HSE06 hybrid DFT predicts that a neutral Si vacancy (site 5 of 5) in Si5C (Cmc21) (60-atom cell, C-rich) (remark: doubtful: it includes the strain energy of another functional's geometry) has a ΔE<sub>f</sub> of 1.57 eV. r2SCAN meta-GGA gives Ti<sub>2</sub>TaNi<sub>2</sub>Al<sub>5</sub>(1 0 0) surface (P4/mbm) (17.2 Å thin film) a workfunction of 4.09 eV.